Simulation summary

bare m-HfO2(001) surface, N atom (in C2H6N; bonded to 2 C, and to Hf of the surface) of reacted SiH(NMe2)3 (split into C4H13N2Si (on Hf and O) and C2H6N (on Hf)), adsorbate coverage of 0.95 per nm² by r²SCAN+rVV10 (remark: the surface is metastable, as it has a lower form; other products may be lower) => nitrogen–carbon bond length 1.45 Å, N–Hf bond length to the surface 2.03 Å, Δz above the uppermost heavy atom of the adsorbate-free surface 0.9 Å
clean AlN(10-10), N atom (in C10H24N3W; bonded to C and W) of reacted W(NtBu)2(NMe2)2 (split into C10H24N3W (on Al and N) and C2H6N (on Al)), adsorbate coverage of 0.59 per nm² by r²SCAN+rVV10 (remark: other products may be lower) => nitrogen–carbon bond length 1.44 Å, nitrogen–tungsten bond length 1.73 Å, Δz above the uppermost heavy atom of the adsorbate-free surface 2.9 Å
bare Ge(100) in the p(2×2) buckled-dimer reconstruction, N atom (in C6H18N3Zr; bonded to 2 C and Zr, and to Ge of the surface) of the adsorbed product of the step Zr(NMe2)4 → Zr(NMe2)3* + NMe2*, adsorbate coverage of 0.78 per nm² by r²SCAN+rVV10 (remark: the product may have lower forms) => nitrogen–carbon bond length 1.47 Å, nitrogen–zirconium bond length 2.25 Å, N–Ge bond length to the surface 2.02 Å, Δz above the uppermost heavy atom of the adsorbate-free surface 1.3 Å
bare (111)-oriented rhodium surface, N atom (bonded to 2 C and Hf, and to Rh of the surface; one of 2 alike) of intact adsorbed HfCp(NMe2)3, adsorbate coverage of 1.01 per nm² by r²SCAN+rVV10 (remark: partly dissociated, with a bond stretched by over 18%) => nitrogen–carbon bond length 1.46 Å, nitrogen–hafnium bond length 2.13 Å, N–Rh bond length to the surface 2.16 Å, Δz above the uppermost heavy atom of the adsorbate-free surface 2.3 Å
hydroxylated (0001) surface of wurtzite ZnO with 5.6 bridging OH groups per nm², N atom (bonded to 2 C, and to Zn of the surface) of intact adsorbed pyridine, adsorbate coverage of 0.92 per nm² by r²SCAN+rVV10 (remark: the slab has an unscreened polarization field; a bond of the surface opens) => nitrogen–carbon bond length 1.34 Å, N–Zn bond length to the surface 2.12 Å, Δz above the uppermost heavy atom of the adsorbate-free surface 0.7 Å
bare (110)-oriented tungsten surface, N atom (bonded to 2 C and Ta; one of 2 alike) of intact adsorbed Ta(NMe2)5, adsorbate coverage of 0.88 per nm² by r²SCAN+rVV10 (remark: partly dissociated, with a bond stretched by over 18%; at best metastable, as a reacted form is lower) => nitrogen–carbon bond length 1.45 Å, nitrogen–tantalum bond length 2.05 Å, Δz above the uppermost heavy atom of the adsorbate-free surface 4.5 Å
corundum (Al2O3), carbon-nitrogen pair (C_O–N_O), C1 geometry, q = 0 by r2SCAN => nitrogen–carbon bond distance in the defect center 1.565 Å, total spin magnetic moment 1 Bohr magnetons
hydroxylated (0001) surface of hexagonal La2O3 with 10.0 OH groups per nm², N atom (in C4H12N2Ti; bonded to 2 C and Ti; accepting an H bond from O; one of 2 alike) of the adsorbed product of the step O-H* + O-Ti(NMe2)3* → (O)2Ti(NMe2)2* + HNMe2 (earlier: Ti(NMe2)4 binds at O-H and loses NMe2 as HNMe2), adsorbate coverage of 0.83 per nm² by r²SCAN+rVV10 (remark: one of several forms of this termination; the surface is metastable, as it has a lower form; the product may have lower forms) => nitrogen–carbon bond length 1.44 Å, nitrogen–titanium bond length 1.97 Å, accepted H-bond length (H···acceptor, O donor) 1.96 Å, Δz above the uppermost heavy atom of the adsorbate-free surface 2.3 Å